Calculations on the reaction Hf(OtBu)4 → C16H35HfO4* + H* (by C-H scission; Hf(OtBu)4 = tetrakis(tert-butoxo)hafnium) at a full inhibitor layer of butanal (bound by butanal → C4H7O* + ½ H2; 3.8 per nm²) on bare Ru(0001) (1.57 nm² cell, gas at 10 Pa) with transition-state theory on rev-vdW-DF2//r2SCAN+rVV10 (remark: not checked against measurements; the inhibitors move aside, over an unknown barrier; with estimated vibrations) yield an activation energy of the reaction from the adsorbed state, from the local Arrhenius slope at 250 °C of 1.63 eV, a log k (base 10, k in s⁻¹) for the surface reaction from the adsorbed state at 250 °C of -4.4, a log10 of the reverse rate constant in s⁻¹ at 250 °C of 12.3 and a decadic logarithm of the reaction probability per incident molecule at 250 °C of -17.6.
Calculations on the crystal surface cut parallel to the (7 -1 1) plane of Al (Fm-3m) (off-cut from (100), not reconstructed) with LDA on rescaled PBEsol geometries (remark: not checked against measurements) yield a surface energy per unit area of 1.1 J m⁻².
Calculations on H2O adsorbed on the clean m-WO3(001) surface (molecularly adsorbed at 0.92 per nm²) with r2SCAN+rVV10 yield a surface preparation energy (distortion to the adsorption geometry) of 0.30 eV, a distortion energy of the adsorbate, E_dist,ads of 0.02 eV, an interaction energy (E_int) of the distorted fragments, adsorbate and surface of -1.56 eV, an adsorption energy contribution from nonlocal vdW correlation of -0.19 eV, a zero-point vibrational energy difference upon adsorption of 0.13 eV and a maximum adsorbate vibrational wavenumber (harmonic approximation) of 3639 cm-1.
Calculations on an O atom (of a hydroxyl; neighbours In at 2.24 Å (which has 5 O), In at 2.29 Å (6 O), In at 2.34 Å (6 O); H at 0.974 Å; 0.97 Å from the defect) at interstitial H (charge +1; as a hydroxyl; nearest metals In at 2.6 Å, In at 2.7 Å, In at 2.8 Å, Ga at 3.0 Å and In at 3.2 Å) in amorphous mixed oxide of indium, gallium and zinc in the atomic proportions 10:1:1 with r2SCAN meta-GGA (remark: such values missed their lab check; a learned potential made the glass) yield a C_Q(¹⁷O) of -5.97 MHz and an EFG asymmetry parameter η of 0.47.
With optB88-vdW//rev-vdW-DF2, we obtain for the reaction cyclo[C(CHCH)CHCHCHCH]* → cyclo[C(CHC)CHCHCHCH]* + H* on Ir(111) (remark: not checked against measurements) a reaction energy E_rxn, non-interacting separate adsorbates of 0.10 eV.
With scalar-relativistic CCSD(T), we obtain for an isolated pair of neutral Cl and La atoms (lowest electronic state found, relative to the separate atoms) (remark: not checked against measurements) an energy relative to the separated atoms at R = 1.5 Å of 22.42 eV, an energy relative to the separated atoms at R = 1.6 Å of 13.52 eV, an energy relative to the separated atoms at R = 1.8 Å of 3.097 eV, an energy relative to the separated atoms at R = 2 Å of -1.955 eV and an energy relative to the separated atoms at R = 2.2 Å of -4.240 eV.
With r2SCAN meta-GGA, we obtain for an O atom (bonded to 3 Ga and 1 Zn; 3.77 Å from the defect) at an O vacancy holding two H (charge +2; as one H on metal and a hydroxyl; the missing O was bonded to 1 In, 1 Ga and 2 Zn; nearest metals Ga at 1.7 Å, Zn at 2.1 Å, Zn at 2.3 Å, In at 2.8 Å and Ga at 3.5 Å) in amorphous mixed oxide of indium, gallium and zinc in the atomic proportions 1:3:2 (remark: not checked against measurements; a learned potential made the glass; without the cell's charged background, about 0.2 eV higher per unit of positive charge; with the core hole its sign may differ) an initial-state O 1s binding energy relative to the average for oxygen in the defect-free film of 0.91 eV and an initial-state O 1s core-level shift (CLS) from the same atom's binding energy in the pristine structure of 0.17 eV.
Calculations on Co in an interstitial position in zinc-blende ZnTe (each chemical potential set to the energy per atom of the pure element) with HSE06 hybrid DFT (remark: a lower state may be missing; a hybrid suits this metal reservoir poorly; not checked against measurements) yield a formation energy with the Fermi level at midgap of 1.18 eV, a stable charge state q at midgap EF of 1 e, a formation energy E_f of the defect with charge +1 for a Fermi level at the top of the valence band of 0.02 eV, a formation energy E_f of the defect with charge 0 for a Fermi level at the top of the valence band of 2.26 eV and a formation energy E_f of the defect with charge -1 for a Fermi level at the top of the valence band of 4.50 eV.
With rev-vdW-DF2, we obtain for the surface reaction cyclo[CH(SiCl2)CHCHCHCH](ads) → Cp(ads) + SiCl2(ads) on Si-terminated TiSi(210) (b < c < a setting) (remark: the saddle has no imaginary mode on a rigid slab; the saddle is mainly another motion than the bond's breaking) a d(Si–C) at the transition state for the bond being cleaved of 1.99 Å, a q_Bader(ads) at the TS of -0.97 e and a ZPE correction to the forward barrier of -0.01 eV.
With LAK on r2SCAN geometries, we obtain for an O atom (bonded to 1 In and 3 Zn; 2.05 Å from the defect) at interstitial H (charge +1; as a hydroxyl; nearest metals Zn at 2.4 Å, Zn at 2.5 Å, In at 2.6 Å, In at 2.7 Å and In at 2.9 Å) in amorphous oxide of In and Zn in the atomic ratio 2:1 (remark: such values missed their lab check; a learned potential made the glass) a C_Q(¹⁷O) of -2.47 MHz.
Calculations on a gain peak (mostly the antisymmetric deformation of CH3 bonded to Si; the lower in wavenumber of 2 such) in the infrared difference spectrum (after less before, reacting groups only, field normal to the surface, 20 cm-1 line width) of the step O-H* + SiMe3(NMe2) → O-SiMe3* + HNMe2 on OH-terminated 4H-SiC(0001) (one OH per surface Si atom) (cell area 1.0 nm²) with r2SCAN+rVV10 (remark: an idealized termination; the product may have lower forms) yield a vibrational frequency in the harmonic approximation of 1447 cm-1.
With rev-vdW-DF2, we obtain for the TiF4* + AlCl2* ⟶ AlCl2F* + TiF3* step at the Al-terminated γ-TiAl (110) slab (remark: this method missed its lab check) an energy barrier measured from the isolated adsorbed reactants of 0.55 eV.